Simulation summary

Within r2SCAN meta-GGA, monoclinic NiCu$_{31}$Ge$_4$ (Pm) is found to have a formation energy of 0.0 eV/atom. double perovskite Ca$_2$MgIrO$_6$ was studied in r2SCAN meta-GGA, where its formation energy equals -2.3 eV/atom.